Within r²SCAN+rVV10, a 4-atom Ti cluster on bare TaC(100) (lowest form found, unreacted with the surface) (remark: this method missed its lab check; its magnetic state differs between methods) is found to have a cluster binding energy per atom vs. separated adatoms on the surface (positive = bound) of 0.90 eV, a dissociation energy for loss of one atom as an isolated adatom of 1.82 eV, a formation energy per atom with respect to bulk metal of 0.41 eV, a mean adsorption energy per atom relative to free atoms (positive = exothermic) of 4.47 eV and a reaction energy for dissociation into adsorbed fragments of 2 and 2 atoms of 1.86 eV.
Within rev-vdW-DF2//r²SCAN+rVV10, the reaction SiMe3(NMe2) → SiMe3* + NMe2* (SiMe3(NMe2) = (dimethylamino)trimethylsilane) on hydroxylated m-ZrO2(-111) surface (4.5 bridging OH/nm²) (in-plane cell area 1.33 nm²) (remark: r2SCAN+rVV10 missed its lab check on barriers; includes a rearrangement of the surface; the saddle may be that of another motion) is found to have a transition-state energy relative to the adsorbed state of 1.31 eV.
Within PBE0-D3(BJ)//ωB97X-D3(BJ), the ion-pair process [CuH]2(g) + e⁻ → CuH⁺(g) + CuH⁻(g) + e⁻ (remark: not checked against measurements; the double hybrid and the other functionals disagree) is found to have a minimum energy thermochemically required for the reaction at 0 K of 10.16 eV.
polar orthorhombic (Pca21) ZrO2 with Ba on 3.12% of the cation sites and compensating vacancies on 1.56% of the O sites (clamped to the polar phase's (001) plane at +1% biaxial strain, in its own lowest orientation, one quasi-random Zr31BaO63 cell) was studied in DFT-PBEsol (remark: not checked against measurements), where its short lattice constant of the pseudocubic cell equals 5.031 Å, its intermediate pseudocubic lattice constant equals 5.103 Å and its longest edge of the pseudocubic cell equals 5.329 Å.
the reaction Ru(acac)2(CO)2* → Ru(CH3C(O)CC(CH3)O)(acac)(CO)2* + H* on Ru/Si-terminated CsCl-type RuSi(110) (acac: acetylacetonate) was studied in r²SCAN+rVV10//rev-vdW-DF2 (remark: the same calculation in rev-vdW-DF2 missed its lab check), where its ETS − EIS, with the adsorbed reactant as initial state equals 0.94 eV and its ETS relative to the gas-phase reactant equals -0.26 eV.
Within harmonic transition-state theory on r²SCAN+rVV10//rev-vdW-DF2, the adsorbed-state conversion of Ti(NH3)Cl2 into Ti(HCl)(NH2)Cl on (100)-oriented TiN with nitrogen/titanium surface termination (remark: the same calculation in rev-vdW-DF2 missed its lab check on barriers) is found to have a log10 of the forward rate coefficient in s⁻¹ at 200 °C of -3.3, a log10 of the forward rate coefficient in s⁻¹ at 300 °C of -0.4, a log10 of the forward rate coefficient in s⁻¹ at 400 °C of 1.7 and a log₁₀ of the backward rate constant kb (s⁻¹) at 300 °C of 12.1.
Within HSE06//r²SCAN+rVV10, initially bare α-quartz SiO2(0001), closed by siloxane bridges, after adsorbing 0.7 HBr per nm² (1.44 nm² cell) (remark: a rebuilt layer, which a real surface needn't reach) is found to have a highest occupied state of the slab's upper half relative to the vacuum level of -8.79 eV and a local LUMO energy in the slab's upper half (vacuum level as zero) of -1.29 eV.
Within optB88-vdW//rev-vdW-DF2, cyclo[C(CH(CH3)2)CHCH2C(CH3)CHCH]* on Ru(0001) (remark: the same calculation in rev-vdW-DF2 missed its lab check) is found to have a reaction energy of formation from gaseous CH4 and gaseous H2 of 6.07 eV.
CHCHCH* → C2H2* + CH* on Ni(111) was studied in harmonic transition-state theory on optB88-vdW//rev-vdW-DF2 (remark: the same calculation in rev-vdW-DF2 missed its lab check on barriers; the saddle has no imaginary mode on a rigid slab; the barrier may be too low, as DFT didn't follow the whole path), where its log10 of the forward rate coefficient in s⁻¹ at 200 °C equals 4.5, its log10 of the forward rate coefficient in s⁻¹ at 300 °C equals 6.0, its log10 of the forward rate coefficient in s⁻¹ at 400 °C equals 7.0 and its log10(k_rev/s⁻¹) at 300 °C, per site at unit coverages equals 3.5.
Within one-shot HSE06 on r²SCAN+rVV10 orbitals and geometries, a free-standing (101) film of 5 cation layers cut from tetragonal (P42/nmc) Hf0.5Zr0.5O2 (indexed on a 3.6 × 3.6 × 5.2 Å cell, Hf and Zr in alternate planes, with 1 × (O replaced by 2 Cl) on each face per 45 Å² cell) (remark: not checked against measurements; the k-mesh can miss a band edge) is found to have an ionisation energy (mean of both faces) of 8.52 eV, an electron affinity referenced to the mean vacuum level of the two surfaces of 3.42 eV and a calculated bandgap energy (counting any surface states) of 5.1 eV.
the loss of one H atom from adsorbed CH3CC(O)CCHCHC to the Ir(111) surface, leaving CH2CC(O)CCHCHC* and H* was studied in RPBE//rev-vdW-DF2, where its ETS − EIS, with the adsorbed reactant as initial state equals 0.32 eV.
An ordered monolayer of the phosphonic acid C12H27O3P (R-PO(OH)2 → RPO3H* + H*, R = dodecyl, H* on a surface anion) on unmodified HfO2(001) in the monoclinic phase was studied in optB88-vdW on rev-vdW-DF2 geometries (remark: not checked against measurements; a small difference, which magnifies errors; at one density or more, includes a rearrangement of the surface; at one density or more, protons moved, so the layer isn't quite the equation's product), where its reaction energy ΔEr per molecule inserted into the monolayer (from 2.53 to 3.79 molecules/nm², negative if downhill) equals -4.5 eV.
Within RPBE//rev-vdW-DF2, cyclo[CH2CH2CHCHCH]* → CpH* + H* on Si-terminated NiSi2(111) (remark: the barrier may be too low, as DFT didn't follow the whole path) is found to have an ETS − EIS, with the adsorbed reactant as initial state of 1.03 eV.
The Mo interstitial (Mo_{i}) in wurtzite beryllium oxide in #186 was studied in DFT-HSE06 (remark: a lower state may be missing; less sure for a partly filled d or f shell; the host's gap may be too narrow; this method missed its lab check), where its (0/2-) level relative to the valence band maximum equals 8.13 eV, its (0/2-) level's depth below the conduction band minimum equals 1.43 eV, its (2-/4-) level relative to the valence band maximum equals 8.16 eV and its (2-/4-) level's depth below the conduction band minimum equals 1.40 eV.
Within optB88-vdW//rev-vdW-DF2, the reaction CH2C(C)OH* → CHC(C)OH* + H* on Rh(211) (remark: not checked against measurements) is found to have a reaction energy at infinite separation of the adsorbed species of -0.34 eV.
Within r²SCAN+rVV10//rev-vdW-DF2, the reaction Al(CH3)Br2* → AlBr2* + CH3* on Al-terminated Al3Ti(110) (remark: this method puts whole depositions too far uphill) is found to have a reaction energy at infinite separation of the adsorbed species of 0.36 eV.